First-principles data

Compound  Symmetry  Case  Theory  Remark  Result
Mg₂YPO₆  Cc  -  PBE  doubtful  reciprocal of the direction-averaged inverse hole effective mass 4.654 m₀
In₂AlN₃  P3̄m1  uniaxial [112̄0] strain of +2.4%  WC  -  reciprocal of the direction-averaged inverse hole effective mass 0.631 m₀
BN  P-6m2  +1% biaxial strain in the (0001) plane  GFN1-xTB (tight binding)  doubtful  reciprocal of the direction-averaged inverse hole effective mass 1.897 m₀
ordered Mg₀.₅Hg₀.₅I₂  P4̄m2  -  PBE+D3  doubtful  reciprocal of the direction-averaged inverse hole effective mass 0.913 m₀
GaSnSbS₄  -  two-dimensional crystal  PBEsol  -  reciprocal of the direction-averaged inverse hole effective mass 0.292 m₀
ordered Sc₀.₇₅In₀.₂₅N  C2/m  ε_biax = -1.5% in the (001) plane, all other strains zero  PBEsol  -  reciprocal of the direction-averaged inverse hole effective mass 0.406 m₀; E(ε) − E(0) 8.905 meV atom⁻¹; direction-averaged in-plane stress σip (positive for tension) -8.171 GPa
ZrCl₄  P2/c  -  r2SCAN+D3(BJ)  doubtful  reciprocal of the direction-averaged inverse hole effective mass 1.812 m₀
BaTiO3  Amm2  -  SCAN  doubtful  reciprocal of the direction-averaged inverse hole effective mass 1.250 m₀
HfGeO₄  Cmmm  -  PBE  -  reciprocal of the direction-averaged inverse hole effective mass 1.742 m₀; GH 110.2 GPa; VRH Young's modulus 281.0 GPa; Poisson's ratio from the Hill-averaged bulk and shear moduli 0.274; isotropic aggregate VP 6.767 km s⁻¹
Si2GeO6  C222  +1% biaxial strain in the (001) plane  PBE+D3(BJ)  doubtful  reciprocal of the direction-averaged inverse hole effective mass 2.643 m₀
BiGe₂SbTe₅  P3m1  -  rVV10  -  reciprocal of the direction-averaged inverse hole effective mass 0.084 m₀
VCoSi  F-43m  -2% biaxial strain in the (001) plane  r²SCAN  -  reciprocal of the direction-averaged inverse hole effective mass 0.675 m₀
In₃GaSe₂S₂  P3m1  +3% isotropic strain within the (0001) plane  r2SCAN+D3(BJ)  -  reciprocal of the direction-averaged inverse hole effective mass 0.284 m₀
Ga₂Al₂PAs₃  P4̄m2  +0.5% isotropic strain within the (001) plane  PBEsol  -  reciprocal of the direction-averaged inverse hole effective mass 0.184 m₀; E(ε) − E(0) 0.396 meV atom⁻¹; direction-averaged in-plane stress σip (positive for tension) 0.572 GPa
CdSc₂O₄  Fd3̄m  -  WC  doubtful  reciprocal of the direction-averaged inverse hole effective mass 0.872 m₀
wurtzite MgTe  -  -1% isotropic strain within the (0001) plane  PBEsol  -  reciprocal of the direction-averaged inverse hole effective mass 0.469 m₀